r²SCAN predicts that v_C in C (space group Fd3̄m, no. 227) (net spin 0 μB at charge +2 and 1 μB at charge +1) (remark: one charge would lose its carrier to a band) has a ΔQ in the one-dimensional configuration coordinate diagram (+2/+1) of 0.32 amu^½ Å and a largest shift in atomic position between the relaxed +2 and +1 charge states of 0.03 Å. HSE gives Irᵢ in monoclinic HfO₂ (space group P2₁/c, no. 14) (net spin 0 μB at charge +1 and 1 μB at charge 0) (remark: one charge is never the lowest (negative U)) a ΔQ in the one-dimensional configuration coordinate diagram (+1/0) of 6.41 amu^½ Å and a largest shift in atomic position between the relaxed +1 and 0 charge states of 0.43 Å. DD-r2SCAN gives Taᵢ in 4H-SiC (net spin 1 μB at charge 0 and 0 μB at charge -1) a ΔQ in the one-dimensional configuration coordinate diagram (0/-1) of 1.04 amu^½ Å and a largest shift in atomic position between the relaxed 0 and -1 charge states of 0.09 Å. HISS gives Ge_N in hexagonal GaN (net spin 1 μB at charge +4 and 2 μB at charge +3, in a metastable form at charge +4) (remark: it has rearranged away from the named sites; one charge is never the lowest (negative U); the same atoms are lower as another defect; the spin is unsure) a ΔQ in the one-dimensional configuration coordinate diagram (+4/+3) of 7.14 amu^½ Å and a largest shift in atomic position between the relaxed +4 and +3 charge states of 0.72 Å. HISS predicts that Hg on Ga's site in β-Ga2O3 (space group C2/m) (on the Ga site with 6 O neighbours at a mean 2.00 Å, net spin 1 μB at charge 0 and 0 μB at charge -1) has a ΔQ in the one-dimensional configuration coordinate diagram (0/-1) of 3.25 amu^½ Å and a largest shift in atomic position between the relaxed 0 and -1 charge states of 0.21 Å. DD-r2SCAN gives Hg_Si in quartz (SiO₂) (space group P3₂21, no. 154) (net spin 0 μB at charge 0 and 1 μB at charge -1, in a metastable form at charge 0) a ΔQ in the one-dimensional configuration coordinate diagram (0/-1) of 15.77 amu^½ Å and a largest shift in atomic position between the relaxed 0 and -1 charge states of 0.88 Å. HSE predicts that interstitial H near the interface of pseudomorphic Si0.5Ge0.5 on Si(001) (4.2 Å into the Si0.5Ge0.5 from interface 1, bonded to 2 Si at charge +1, bonded to 1 Si at charge -1) (remark: one site in one model; a metastable level; this method missed its lab check; includes rebonding) has a ΔQ = (Σ mi ΔR_i²)^½ between charge states 0 and -1 of 6.0 amu^½ Å. HSE predicts that interstitial O near the interface of amorphous Al2O3 on amorphous InGaZn4O7 (1.4 Å into the amorphous Al2O3 from interface 2, bonded to 2 Al + 1 In at charge +1, bonded to 2 Al + 1 In at charge -2) (remark: one site in one model; the glass itself may hold the carrier; the defect moves or rebonds away from this site; its depth differs with its charge; this method missed its lab check; includes rebonding) has a ΔQ = (Σ mi ΔR_i²)^½ between charge states 0 and -2 of 22.0 amu^½ Å. DD-r2SCAN gives v_Al in sapphire (Al₂O₃) (net spin 3 μB at charge +2 and 2 μB at charge +1) (remark: the same atoms are lower as another defect) a ΔQ in the one-dimensional configuration coordinate diagram (+2/+1) of 1.60 amu^½ Å and a largest shift in atomic position between the relaxed +2 and +1 charge states of 0.17 Å. DD-r2SCAN gives Siᵢ in beta-Si₃N₄ (net spin 0 μB at charge -2 and 1 μB at charge -3) a ΔQ in the one-dimensional configuration coordinate diagram (-2/-3) of 5.79 amu^½ Å and a largest shift in atomic position between the relaxed -2 and -3 charge states of 0.55 Å. r²SCAN gives N on O's site in InGaZnO4 (space group P2/m) (with its cations ordered, on the O site with 2 Ga + 2 Zn neighbours at a mean 1.99 Å, net spin 2 μB at charge +1 and 1 μB at charge 0, in a metastable form at charge 0) (remark: one charge is never the lowest (negative U)) a ΔQ in the one-dimensional configuration coordinate diagram (+1/0) of 1.64 amu^½ Å and a largest shift in atomic position between the relaxed +1 and 0 charge states of 0.11 Å. HISS gives an Al_Si-v_Si pair in diamond cubic Si (net spin 0 μB at charge +1 and 1 μB at charge 0) a ΔQ in the one-dimensional configuration coordinate diagram (+1/0) of 1.22 amu^½ Å and a largest shift in atomic position between the relaxed +1 and 0 charge states of 0.10 Å. DD-r2SCAN predicts that v_Zr in HfZrO₄ (space group Pc, no. 7) (net spin 1 μB at charge -1 and 0 μB at charge -2) has a ΔQ in the one-dimensional configuration coordinate diagram (-1/-2) of 2.81 amu^½ Å and a largest shift in atomic position between the relaxed -1 and -2 charge states of 0.26 Å. HSE predicts that Re on Si's site in zinc-blende SiGe (space group F-43m) (an ordered alloy, net spin 2 μB at charge +1 and 1 μB at charge 0) has a ΔQ in the one-dimensional configuration coordinate diagram (+1/0) of 0.83 amu^½ Å and a largest shift in atomic position between the relaxed +1 and 0 charge states of 0.04 Å. HSE gives v_La in hexagonal La₂O₃ (space group P3̄m1, no. 164) (net spin 1 μB at charge -2 and 0 μB at charge -3) (remark: one charge is never the lowest (negative U)) a ΔQ in the one-dimensional configuration coordinate diagram (-2/-3) of 3.97 amu^½ Å and a largest shift in atomic position between the relaxed -2 and -3 charge states of 0.29 Å. DD-r2SCAN gives Re_Zr in monoclinic ZrO₂ (space group P2₁/c, no. 14) (net spin 0 μB at charge -3 and 1 μB at charge -4, in a metastable form at charge -3) (remark: one charge is never the lowest (negative U); a lower electronic state was found) a ΔQ in the one-dimensional configuration coordinate diagram (-3/-4) of 2.50 amu^½ Å and a largest shift in atomic position between the relaxed -3 and -4 charge states of 0.18 Å. HSE predicts that V_N near the interfaces of Si₃N₄ on polar-terminated Al₀.₂₅Ga₀.₇₅N (2.3 Å into the amorphous Si3N4 from interface 2, the N face, (000-1), of Al0.25Ga0.75N against Si3N4, at a site bonded to 3 Si) (remark: one site in one model; the glass itself may hold the carrier; includes a wider rearrangement of the stack; the defect moves or rebonds away from this site; not converged with the cell's size; this method missed its lab check; includes rebonding) has a ΔQ = (Σ mi ΔR_i²)^½ between charge states +3 and -1 of 20.8 amu^½ Å. HSE predicts that a Bi_Ge-v_Ge pair in diamond-cubic Ge (net spin 1 μB at charge -2 and 0 μB at charge -3) (remark: depends on the cell's size) has a ΔQ in the one-dimensional configuration coordinate diagram (-2/-3) of 1.56 amu^½ Å and a largest shift in atomic position between the relaxed -2 and -3 charge states of 0.06 Å. HSE predicts that interstitial C in wurtzite AlN (space group P63mc) (net spin 1 μB at charge -1 and 0 μB at charge -2, in a metastable form at charge -1) has a ΔQ in the one-dimensional configuration coordinate diagram (-1/-2) of 1.23 amu^½ Å and a largest shift in atomic position between the relaxed -1 and -2 charge states of 0.12 Å. HSE gives H_i near the SiO₂/Si(001) interface in model 2 (5.3 Å into the amorphous SiO2 from interface 1, bonded to 1 O at charge +1, bonded to 1 Si at charge -1) (remark: one site in one model; one charge is only metastable; this method missed its lab check; includes rebonding) a ΔQ = (Σ mi ΔR_i²)^½ between charge states +1 and 0 of 3.9 amu^½ Å.